DFT results

With r2SCAN+D3(BJ)-ATM, we obtain for MgCd7Se6Te2 (C2, No. 5) a calculated largest gap near EF of 1.146 eV and a calculated HOMO-LUMO energy gap ΔEHL of 1.146 eV.

Calculations on an As-on-O substitution (AsO) (site 2 of 3) in ZnSO4 (Pnma, No. 62) (6.25% As doping) with SCAN0 (remark: doubtful) yield a calculated largest gap near EF of 3.139 eV.

Calculations on a neutral Se vacancy (site 2 of 5) in Ga6Se5S (P3m1) (36-atom cell) with HSE06+D3(BJ) yield a calculated largest gap near EF of 0.989 eV and a calculated HOMO-LUMO energy gap ΔEHL of 0.989 eV.

With r2SCAN+rVV10, we obtain for neutral interstitial N (N(i)) in In3Ga2N5 (R3m, No. 160) (cell size N_atoms = 30) (remark: doubtful: the moment doesn't fit the electron count, so bands are partly filled on this k-mesh) a calculated largest gap near EF of 0.232 eV and a calculated HOMO-LUMO energy gap ΔEHL of 0.000 eV.

With TPSS, we obtain for Al5NP4 (I-4, No. 82) a calculated largest gap near EF of 1.538 eV and a calculated HOMO-LUMO energy gap ΔEHL of 1.538 eV.

Calculations on a neutral vacant Sr site (VSr) in Dion–Jacobson phase CsSr2Nb3O10 (cell size N_atoms = 32) with HSE06 hybrid DFT (remark: doubtful: the moment doesn't fit the electron count, so bands are partly filled on this k-mesh) yield a calculated largest gap near EF of 1.995 eV, a calculated HOMO-LUMO energy gap ΔEHL of 0.000 eV, a total spin magnetic moment of the cell of 1.5 Bohr magnetons and a maximum spin magnetic moment on a single atom of 0.407 Bohr magnetons.

With DFT-LDA, we obtain for Al2PAs (P1, No. 1) a calculated largest gap near EF of 1.547 eV and a calculated HOMO-LUMO energy gap ΔEHL of 1.547 eV.

With DFT (PBEsol), we obtain for a Se-on-O substitution (SeO) (site 1 of 4) in Zn2SiO4-V (on 1 of 16 sublattice sites) a calculated largest gap near EF of 1.182 eV and a calculated HOMO-LUMO energy gap ΔEHL of 1.182 eV. As measured, undoped Zn2SiO4 (willemite, R-3) has a band gap of 5.4 eV.

With B3LYP, we obtain for Cd3Hg4ZnS8 (Pm, No. 6) a calculated largest gap near EF of 1.482 eV and a calculated HOMO-LUMO energy gap ΔEHL of 1.482 eV.

With r2SCAN meta-GGA, we obtain for Na2YTlBr6 (R3) a calculated largest gap near EF of 4.263 eV and a calculated HOMO-LUMO energy gap ΔEHL of 4.263 eV.

Calculations on a Co-on-Cd substitution (CoCd) in orthorhombic Cd2SnO4 (on 1 of 8 sublattice sites) with DD-r2SCANH (remark: doubtful) yield a calculated largest gap near EF of 2.659 eV.

Calculations on a P-on-N substitution (PN) (next to 4 In, 1 Sc and 1 Y) in YScIn2N4 (Cmmm, No. 65) (on 1 of 16 sublattice sites) with HSE06 hybrid DFT yield a calculated largest gap near EF of 0.463 eV and a calculated HOMO-LUMO energy gap ΔEHL of 0.463 eV.

With RS-DDH, we obtain for an Al-on-Ga substitution (AlGa) (site 3 of 4) in Ga6PAs5 (Pmm2, No. 25) (on 1 of 12 sublattice sites) a calculated largest gap near EF of 1.438 eV and a calculated HOMO-LUMO energy gap ΔEHL of 1.438 eV.

With HSE06 hybrid DFT, we obtain for a Sn-on-Si substitution (SnSi) in chalcopyrite ZnSiP2 (I-42d, No. 122) (on 1 of 8 sublattice sites) a calculated largest gap near EF of 1.986 eV and a calculated HOMO-LUMO energy gap ΔEHL of 1.986 eV. In experiments on ZnSiP2 (chalcopyrite, I-42d), the band gap is 2.13 eV (300 K, pseudodirect, undoped).

With HSE06 hybrid DFT, we obtain for a neutral vacant O site (VO) (site 1 of 4) in NaScAs2O7 (C2, No. 5) (cell size N_atoms = 33) a calculated largest gap near EF of 3.971 eV and a calculated HOMO-LUMO energy gap ΔEHL of 3.971 eV.

With PBEsol+D3(BJ), we obtain for a Bi-on-Sn substitution (BiSn) in a sheet of Sn2GeS2Se4 (16.7% Bi doping) a calculated largest gap near EF of 0.712 eV.